Q: What does hybrid DFT (HSE06) give for MgHgZn2S4 (space group I-42m)?
A: The lattice thermal conductivity along a at 300 K by the Boltzmann equation in HSE06 is 5.13 W/(m K), the lattice thermal conductivity along b at 300 K by the Boltzmann equation in HSE06 is 5.13 W/(m K), the lattice thermal conductivity along c at 300 K by the Boltzmann equation in HSE06 is 4.38 W/(m K), the free path beyond which half of the heat is carried at 300 K by the Boltzmann equation in HSE06 is 164.1 nm, the mean lattice thermal conductivity with one isotope of each element at 300 K by the Boltzmann equation in HSE06 is 4.98 W/(m K) and the share of the heat-carrying phonons' scattering that is by four-phonon collisions at 300 K by the Boltzmann equation in HSE06 is 21.0 %.

Task: estimate the DFT (r2SCAN) result for W2Y2O7 (space group R3m).
Answer: ratio of the second-greatest to the greatest of the three principal plasma energies 1, share of sunlight that a flat surface absorbs 80 %, transmittance of daylight through a film 10 nm thick 79 %, plasmonic quality −ε1/ε2 at 633 nm 0.00, reflectance at 633 nm 13 % and contrast of the reflectance between polarisations at 633 nm 7 points

Task: estimate the r2SCAN+rVV10 result for the (110) surface of Y3CBi (space group Cmmm).
Answer: surface energy 0.95 J/m²

Q: What does DFT (r2SCAN) give for ordered Hf0.75Zr2.25O(01-12) (space group R32)?
A: The work function is 3.13 eV.

Q: What does DFT (r2SCAN) give for Ag3SiS4 (space group Pmn2_1) (spin-orbit: if heavy)?
A: The logarithmic mean energy of the phonons that couple in r2SCAN, with any correction for spin-orbit coupling is 7.2 meV, the London penetration depth without defects in r2SCAN, with any correction for spin-orbit coupling is 157 nm, the coherence length without defects in r2SCAN, with any correction for spin-orbit coupling is 46 nm, the spread of the superconducting gap over the Fermi surface in r2SCAN, with any correction for spin-orbit coupling is 27 % and the product of λ and the phonons' mean square energy in r2SCAN, with any correction for spin-orbit coupling is 260 meV².

Task: estimate the r2SCAN, with independent particles result for MoNb2Hf (space group F-43m).
Answer: film's extinction coefficient k at 193 nm 2.88, film's refractive index n at 193 nm 1.01 and thickness for an optical density of 3 at 193 nm 38 nm

Task: estimate the linear response in r2SCAN result for Zn4Cu4Ca3 (space group Immm) (spin-orbit: if heavy).
Answer: electron-phonon coupling λ in r2SCAN, with any correction for spin-orbit coupling 0.35

Task: estimate the r2SCAN+U result for V2AlBa2F11 (space group P3_2).
Answer: lowest optical vibration at Γ 44 cm⁻¹

Q: What does r2SCAN+rVV10 give for NiGaSn (space group F-43m)?
A: The formation energy is -0.26 eV per atom.

Task: estimate the DFT (r2SCAN) result for Pd3Ag6Au2 (space group P-1).
Answer: bulk modulus 132 GPa

Q: What does DFT (r2SCAN) give for RaSiO3 (space group R-3m)?
A: The density is 7.99 g/cm³, the energy above competing phases is 309 meV/atom and the cohesive energy is 5.79 eV/atom.

Measurements on S4N2 (phase not stated) find a density of 2.21 g/cm³.
Q: What does DFT (r2SCAN) give for S4N2 (space group P4_2nm)?
A: The density is 2.05 g/cm³, the energy above competing phases is 457 meV/atom and the cohesive energy is 3.11 eV/atom.

Q: What does DFT (r2SCAN) give for NiFe5 (space group Cmmm)?
A: The shear modulus is 78 GPa and the Young's modulus is 205 GPa.

Q: What does r2SCAN with the gap of HSE06, with independent particles give for SnCdAg2Se3S (space group Cm)?
A: The film's extinction coefficient k at 365 nm is 0.54 and the film's refractive index n at 365 nm is 2.71.

Q: What does optB86b-vdW give for ZnGeO3 ilmenite?
A: The net magnetic moment is 0.00 μB per atom.

Task: estimate the DFT (r2SCAN) result for ordered Ba0.5Ca0.5Ga2O4 (space group Imm2).
Answer: density 4.96 g/cm³, energy above competing phases -8 meV/atom and cohesive energy 5.16 eV/atom